First-principles data

At the DFT (r2SCAN) level, MgS in No. 136 shows a heat of formation of -1.63 eV/atom. In the lab, MgS (Fm-3m) shows a formation enthalpy of -346 kJ/mol (298.15 K).